First-principles data

P4/mcc NbTe4(110) on I-42d CuAlTe2(103)
functional: r2SCAN+rVV10
remark: this method failed a lab check: work of separation
work of separation: 0.41 J/m²

hexagonal Ti2AlC (0001)/cubic Rb2Se (111)
functional: r2SCAN+rVV10
remark: this method failed a lab check: work of separation
work of separation: 1.13 J/m²

monoclinic Ta2O5 (100)/hexagonal AlN (11-20)
functional: r2SCAN+rVV10
work of separation: 2.76 J/m²
shortest distance across: 1.82 Å
interface dipole: 1.39 eV

rhombohedral Ga2O3 (0001)/rhombohedral CaCO3 (0001)
functional: r2SCAN+rVV10
work of separation: 1.32 J/m²
shortest distance across: 1.97 Å
interface dipole: 1.10 eV

tetragonal Zr3GeO8 (001)/trigonal CaCd2P2 (0001)
functional: r2SCAN+rVV10
work of separation: 0.52 J/m²
shortest distance across: 2.40 Å

trigonal SrMg2As2 (10-11)/orthorhombic InGaN2 (110) [wurtzite (10-10)]
functional: r2SCAN+rVV10
work of separation: 1.33 J/m²
shortest distance across: 2.04 Å
interface dipole: -1.13 eV

cubic Ac (110)/tetragonal ZnSiAs2 (110)
functional: r2SCAN+rVV10
remark: this method failed a lab check: work of separation
work of separation: 1.90 J/m²

cubic Co2MnSi (111)/trigonal HfTe2 (0001)
functional: r2SCAN+rVV10
work of separation: 2.01 J/m²
shortest distance across: 2.54 Å
contact potential: -0.88 eV

Pnma BaH2(001) on I-42m Cu2HgSiTe4(001)
functional: r2SCAN+rVV10
work of separation: 0.68 J/m²
shortest distance across: 1.58 Å
interface dipole: -1.15 eV

orthorhombic InS (010)/rhombohedral KPrTe2 (0001)
functional: r2SCAN+rVV10
work of separation: 0.29 J/m²
shortest distance across: 3.25 Å
interface dipole: 2.48 eV

hexagonal WSe2 (0001)/tetragonal LaOF (001)
functional: r2SCAN+rVV10
work of separation: 0.28 J/m²
shortest distance across: 3.00 Å
interface dipole: -0.73 eV

interface between Rh (001) and MgO (110)
functional: r2SCAN+rVV10
remark: this method failed a lab check: a work of adhesion's change between two substrates
work of separation: 2.16 J/m²
work of adhesion (at most twice the metal's surface energy): 2.16 J/m²
contact angle: 107 degrees

cubic PbSe (110)/monoclinic Ba2TiO4 (10-1)
functional: r2SCAN+rVV10
work of separation: 0.80 J/m²
shortest distance across: 2.29 Å
interface dipole: 1.29 eV

tetragonal PdS (001)/cubic LuN (100)
functional: r2SCAN+rVV10
work of separation: 1.60 J/m²
shortest distance across: 2.10 Å
interface dipole: 1.66 eV

cubic GaAs (110)/cubic HfO2 (110)
functional: r2SCAN+rVV10
work of separation: 0.77 J/m²
shortest distance across: 1.85 Å
interface dipole: 1.80 eV

Pm-3m KMnF3(110) on Imma NiFe2O4(100) [spinel (110)]
functional: r2SCAN+rVV10
work of separation: 1.79 J/m²
shortest distance across: 1.94 Å
interface dipole: -0.46 eV

tetragonal HfSiO4 (101)/tetragonal InGaSb2 (100) [zincblende (110)]
functional: r2SCAN+rVV10
work of separation: 0.55 J/m²
shortest distance across: 2.32 Å
interface dipole: -0.47 eV

interface between Pt (111) and LiYF4 (112)
functional: r2SCAN+rVV10
remark: this method failed a lab check: a work of adhesion's change between two substrates
work of separation: 0.49 J/m²
work of adhesion (at most twice the metal's surface energy): 0.49 J/m²
contact angle: 140 degrees

interface between In (101) and Sc2Si2O7 (110)
functional: r2SCAN+rVV10
remark: this method failed a lab check: a work of adhesion's change between two substrates
work of separation: 0.40 J/m²
work of adhesion (at most twice the metal's surface energy): 0.40 J/m²
contact angle: 103 degrees

Pm-3m BaZrO3(100) on I-42m Cu2CdSnTe4(001)
functional: r2SCAN+rVV10
work of separation: 0.82 J/m²
shortest distance across: 1.91 Å
interface dipole: -0.42 eV

interface between Co (0001) and LiCl (001)
functional: r2SCAN+rVV10
remark: this method failed a lab check: a work of adhesion's change between two substrates
work of separation: 0.44 J/m²
work of adhesion (at most twice the metal's surface energy): 0.44 J/m²
contact angle: 146 degrees

Al(111) on ScB2(10−11) (aluminium diboride structure)
functional: r2SCAN+rVV10
work of separation: 2.31 J/m²
work of adhesion (at most twice the metal's surface energy): 2.06 J/m²
contact angle: 0 degrees
spacing: 1.98 Å

interface between Na (110) and CaTiO3 (001)
functional: r2SCAN+rVV10
remark: this method failed a lab check: a work of adhesion's change between two substrates
work of separation: 0.70 J/m²
work of adhesion (at most twice the metal's surface energy): 0.53 J/m²
contact angle: 0 degrees

interface between Sb (0001) and TiSi (210)
functional: r2SCAN+rVV10
work of separation: 0.96 J/m²
work of adhesion (at most twice the metal's surface energy): 0.60 J/m²
contact angle: 0 degrees
spacing: 2.22 Å

hexagonal Ru (0001)/orthorhombic Fe3C (010)
functional: r2SCAN+rVV10
work of separation: 4.88 J/m²
shortest distance across: 2.42 Å
contact potential: 0.89 eV

orthorhombic NaMgF3 (010)/hexagonal MoS2 (0001)
functional: r2SCAN+rVV10
work of separation: 0.33 J/m²
shortest distance across: 2.93 Å
interface dipole: 0.02 eV

Pnma Pd3B(001) on Pm-3n Nb3Te(110)
functional: r2SCAN+rVV10
work of separation: 4.63 J/m²
shortest distance across: 2.33 Å
contact potential: 1.39 eV

interface between W (110) and LiCl (001)
functional: r2SCAN+rVV10
remark: this method failed a lab check: a work of adhesion's change between two substrates
work of separation: 0.46 J/m²
work of adhesion (at most twice the metal's surface energy): 0.46 J/m²
contact angle: 152 degrees

rhombohedral MoB2 (10-14)/orthorhombic SiB3 (110)
functional: r2SCAN+rVV10
remark: this method failed a lab check: work of separation
work of separation: 3.06 J/m²

Fddd SrN6(113) on Cmcm Gd3NbO7(111)
functional: r2SCAN+rVV10
work of separation: 1.13 J/m²
shortest distance across: 2.23 Å
interface dipole: -0.77 eV

hexagonal C (0001)/tetragonal TaNi2 (110)
functional: r2SCAN+rVV10
work of separation: 0.61 J/m²
shortest distance across: 2.24 Å
contact potential: -0.50 eV

orthorhombic K2SO4 (100)/cubic AlAs (110)
functional: r2SCAN+rVV10
work of separation: 0.51 J/m²
shortest distance across: 1.83 Å
interface dipole: -2.27 eV